According to HSE06 ΔSCF on r²SCAN+rVV10 geometries, a surface Zn atom (bonded to 2 F and 2 O, and to F of the adsorbate; 1.3 Å below the adsorbate-free surface's top heavy atom) beside reacted XeF2 (split into FXe (on O) and F (on Zn)) on fluorinated wurtzite ZnO(10-10), with 11.9 F per nm² (coverage 0.75 per nm²) (remark: its lab check passed, but had no case like this; the surface is metastable, as it has a lower form; its calibration, in a metal, may not carry over; other products may be lower) has a Zn 2p3/2 binding energy (referenced to the vacuum level of the adsorbate-free surface, calibrated to one measured line) of 1028.86 eV. According to r²SCAN ΔSCF on r²SCAN+rVV10 geometries, a Zn atom (in a molecule with no bond to the surface; bonded to 2 C) of intact adsorbed ZnEt2 on α-cristobalite SiO2(101) with 2.4 OSiMe3 and 2.4 OH per nm² (coverage 0.61 per nm²) (remark: its lab check passed, but had no case like this; one of several forms of this termination; its calibration, in a metal, may not carry over) has a Zn 2p3/2 binding energy (referenced to the vacuum level of the adsorbate-free surface, calibrated to one measured line) of 1026.78 eV. According to HSE06 ΔSCF on r²SCAN+rVV10 geometries, a surface Zn atom (bonded to 3 O, and to C of the adsorbate; 0.7 Å below the adsorbate-free surface's top heavy atom) beside intact adsorbed Pt(MeCp)Me3 on a-InGaZnO<sub>4</sub> (6.9 OH/nm²) (coverage = 0.86/nm2) (remark: its lab check passed, but had no case like this; one small patch, and a learned potential made the glass; the surface is metastable, as it has a lower form; partly dissociated, with a bond stretched by over 18%; its calibration, in a metal, may not carry over; a bond of the surface opens) has a Zn 2p3/2 binding energy (referenced to the vacuum level of the adsorbate-free surface, calibrated to one measured line) of 1026.52 eV. At the PBEsol ΔSCF on r²SCAN+rVV10 geometries level, a Zn atom (in C2H5Zn; bonded to C, and to 3 Pt of the surface) of the adsorbed product of the step ZnEt2 → ZnEt* + Et* on adsorbate-free Pt (111) facet (coverage = 0.94/nm2) (remark: its lab check passed, but had no case like this; the program warned about the relaxation's electronic state; its calibration, in a metal, may not carry over; the product may have lower forms) shows an E<sub>B</sub>(Zn 2p3/2) (E<sub>F</sub> = 0, calibrated to one experimental line) of 1020.64 eV.